Calculated properties

With DFT (r2SCAN), we obtain for a substitutional Re impurity at the Hf site in monoclinic HfO$_2$ (μ$_{tot}$(q = -3) = 0 μB, μ$_{tot}$(q = -4) = 1 μB, q = -3 in a metastable atomic configuration) (remark: one charge is never the lowest (negative U); a lower electronic state was found; this method missed its lab check) a (3-/4-) CTL above the VBM of 3.48 eV and a (3-/4-) CTL below the CBM of 1.11 eV.

Calculations on an adatom of Ti on free-standing monolayer 1T-ZrS2 with dielectric-dependent range-separated hybrid r²SCAN (remark: such values missed their lab check) yield a (0/1-) CTL above the VBM of 2.31 eV, a (0/1-) CTL below the CBM of 0.55 eV, an ε(0/-1) − E$_{vac}$ of -5.20 eV, a (1-/2-) CTL above the VBM of 2.58 eV, a (1-/2-) CTL below the CBM of 0.28 eV and an ε(-1/-2) − E$_{vac}$ of -4.93 eV.

With r²SCAN+rVV10 with spin–orbit coupling, we obtain for substrate-free 1L 1T-PtSe$_2$ containing an intralayer Ti interstitial (remark: such values missed their lab check) a (0/1-) CTL above the VBM of 1.54 eV, a (0/1-) CTL below the CBM of -0.14 eV and an ε(0/-1) − E$_{vac}$ of -4.21 eV.

With dielectric-dependent range-separated hybrid r²SCAN, we obtain for N on O's site in free-standing monolayer BiOCl (remark: one charge is never the lowest in HSE06 (negative U); such values missed their lab check) a (0/1-) CTL above the VBM of 1.37 eV, a (0/1-) CTL below the CBM of 3.56 eV and an ε(0/-1) − E$_{vac}$ of -7.44 eV.

With r²SCAN+rVV10 on r²SCAN geometries, we obtain for an extra Ga atom in organosilicate glass (SiCOH) with two methyl groups to three Si (mean over cells' lowest sites) (remark: not checked against measurements; the glass is a bond-switching model; inside a band) a (2+/1+) CTL above the VBM of -0.29 eV.

Calculations on Ta at an interstitial site in alpha-As$_2$Se$_3$ with G0W0@r²SCAN + r²SCAN+rVV10 relaxation energies (remark: a lower state may be missing; spin-orbit coupling matters here, and is left out; less sure for a partly filled d or f shell; a charge may not be stable; not converged with the cell's size; not checked against measurements) yield a (1-/2-) CTL above the VBM of 2.13 eV.

With DD-RSH-CAM, we obtain for B at an interstitial site in β-Si$_3$N$_4$ [P6$_3$/m] (remark: a lower state may be missing; the guest may have taken a host atom's site; this method missed its lab check) a (2+/1+) CTL above the VBM of 2.63 eV, a (2+/1+) CTL below the CBM of 4.25 eV, a (0/3-) CTL above the VBM of 4.77 eV and a (0/3-) CTL below the CBM of 2.11 eV.

With hybrid DFT (HSE06), we obtain for a substitutional B impurity at the P site in In$_4$AsP$_3$ [P-43m] (ordered alloy) (remark: not converged with the cell's size) a (0/1-) CTL above the VBM of 0.15 eV and a (0/1-) CTL below the CBM of 1.00 eV.

Calculations on C on S's site beside C on S's site in the same plane in free-standing monolayer 2H-MoS2 with hybrid DFT (HSE06) (remark: such values missed their lab check) yield a (1-/2-) CTL above the VBM of 2.57 eV, a (1-/2-) CTL below the CBM of -0.34 eV and an ε(-1/-2) − E$_{vac}$ of -3.81 eV.

With hybrid DFT (HSE06), we obtain for a substitutional W impurity at the Ga site in cubic GaAs (remark: spin-orbit coupling matters here, and is left out; less sure for a partly filled d or f shell) a (1+/0) CTL above the VBM of 0.89 eV and a (1+/0) CTL below the CBM of 0.46 eV.

With hybrid DFT (HSE06), we obtain for a substitutional Se impurity at the O site in sinoite (Si$_2$ON$_2$) (remark: the host's gap may be too narrow) a (1+/0) CTL above the VBM of 0.67 eV and a (1+/0) CTL below the CBM of 5.92 eV.

With hybrid DFT (HSE06), we obtain for C at an interstitial site in zinc-blende SiGe (ordered alloy, total magnetic moment 0 μB for q = 0 and 1 μB for q = -1) a (0/1-) CTL above the VBM of 0.86 eV and a (0/1-) CTL below the CBM of 0.23 eV.

Calculations on Na on Nb's site in ferroelectric LiNbO3 [R3c] with G0W0@r²SCAN + r²SCAN relaxation energies (remark: the host's gap is unsure; the carriers probably lie mostly on the host's atoms; not converged with the cell's size; not checked against measurements) yield a (1+/0) CTL above the VBM of 1.51 eV.

With hybrid DFT (HSE06), we obtain for a substitutional Be impurity at the Al site in ScAl$_7$N$_8$ (scandium aluminum nitride) [Cm] (ordered-alloy cell, site 2a, N coordination number 4, mean interatomic distance to these N atoms 1.91 Å) (remark: the host's gap may be too narrow; not checked against measurements) a (0/1-) CTL above the VBM of 1.37 eV and a (0/1-) CTL below the CBM of 4.01 eV.

Calculations on a substitutional P impurity at the O site in InGaZnO$_4$ (indium gallium zinc oxide) [P2/m] (cation-ordered phase, lowest-total-energy configuration at each defect charge) with DD-r²SCAN (remark: its two charges lie on unlike sites or axes; not checked against measurements) yield a (1+/1-) CTL above the VBM of 3.11 eV, a dε(+1/-1)/dP, referenced to the VBM of -3 meV/GPa and a linear pressure coefficient of E$_{CBM}$ − ε(+1/-1) of 26 meV/GPa.

Calculations on interstitial Ti in zinc-blende AlAs [F-43m] with hybrid DFT (HSE06) (remark: a lower state may be missing; less sure for a partly filled d or f shell; this method missed its lab check) yield a (2+/1+) CTL above the VBM of 0.72 eV and a (2+/1+) CTL below the CBM of 1.37 eV.